Simulation summary

At the hybrid DFT (HSE06) level, Cu2S4SiTl2 in No. 72 shows a calculated bandgap energy of 1.79 eV. According to DD-RSH-CAM with spin-orbit coupling, Li3AgCl4 in Cm has a calculated bandgap energy of 7.66 eV. At the hybrid DFT (HSE06) level, uranyl fluoride (UO2F2) in No. 166 shows a calculated bandgap energy of 5.00 eV. According to hybrid DFT (HSE06), actinium aluminum oxide (AcAlO3) in No. 221 has a calculated bandgap energy of 5.59 eV. At the DFT (r2SCAN) level, Zr3Cu4Si4 in Immm shows a calculated bandgap energy of 0.00 eV. According to hybrid DFT (HSE06), tetragonal lead tungstate has a calculated bandgap energy of 4.31 eV. In the lab, it shows a band gap of 3.9 eV (scheelite). According to HSE06+D3, bismuth oxyiodate (BiO(IO3)) in No. 29 has a calculated bandgap energy of 3.68 eV. In experiments on it, the optical gap is 3.13 eV (orthorhombic, powder, 298 K, indirect, UV-vis diffuse reflectance). At the hybrid DFT (HSE06) level, silver metasilicate (Ag2SiO3) in No. 19 shows a calculated bandgap energy of 2.02 eV. At the rev-vdW-DF2 level, Br2Na2OTl2 in No. 139 shows a calculated bandgap energy of 2.29 eV. At the DD-r2SCANH with spin-orbit coupling level, rubidium lead bromide (RbPbBr3) in No. 62 shows a calculated bandgap energy of 2.72 eV. At the DD-RSH-CAM with spin-orbit coupling level, cubic cesium silver bismuth chloride shows a calculated bandgap energy of 3.49 eV. Measurements on it find a band gap of 2.77 eV (double perovskite). According to hybrid DFT (HSE06), yttrium bismuth chloride (YBiCl6) in No. 43 has a calculated bandgap energy of 5.14 eV. At the hybrid DFT (HSE06) level, potassium thulium sulfide (KTmS2) in No. 166 (remark: 4f levels left out) shows a calculated bandgap energy of 3.24 eV. At the DFT (r2SCAN) level, C15 LaRh2 shows a calculated bandgap energy of 0.00 eV. Experiment gives LaRh2 (Fd-3m) a band gap of 0 eV (a metal, no gap). According to hybrid DFT (HSE06), cesium sulfide (Cs8S11) in No. 6 has a calculated bandgap energy of 2.27 eV. According to r2SCAN+rVV10, KS3TeZr2 in No. 139 has a calculated bandgap energy of 0.00 eV.